| Compound | Space group | System | Functional | Remark | Result |
|---|---|---|---|---|---|
| cubic Au3 N1 Pd1 | Pm-3m | - | PBEsol | - | resistivity at 300 K 53.3 μΩ cm |
| rhombohedral Ga1 P3 Sb2 | R3 | - | r2SCAN | - | density of states within about 0.4 eV of the Fermi level 0.326 states/eV per atom |
| trigonal Ba2 Cd1 F6 | P-3m1 | - | PBEsol | - | mean electron effective mass 0.52 electron masses |
| GaAl4As3P2 | R3m | - | HSE06 | - | calculated smallest direct gap 2.308 eV; hole mass (harmonic mean over directions) 0.285 m_e |
| cubic Cr1 Mn1 Nb2 | Fm-3m | on the lattice of Nb2CrRu | r2SCAN-L | - | density of states within about 0.2 eV of the Fermi level 0.640 states/eV per atom; spin polarisation near the Fermi level -43.28 %; largest spin moment on one atom 0.696 μB |
| Pt4Sn | I4/m | - | PET-MAD-S 1.6 (machine-learned potential) | - | volume 16.2 Å³ per atom |
| monoclinic ordered AgGaS0.5Se1.5 | C2 | - | r2SCAN+D3(BJ)-ATM | doubtful | mean electronic relative permittivity 7.314; long-wavelength refractive index (mean over directions) 2.704 |
| tetragonal La1 Nb1 O8 Si2 | I-4 | - | PBEsol | - | lowest optical phonon at the zone centre (negative if imaginary) 90.34 cm⁻¹; mean electronic relative permittivity 5.086; mean lattice thermal conductivity at 300 K 3.458 W/(m K); lattice thermal conductivity across the c axis at 300 K 4.100 W/(m K); lattice thermal conductivity along the c axis at 300 K 2.173 W/(m K); mean lattice thermal conductivity at 300 K with a single isotope of each element 3.460 W/(m K) |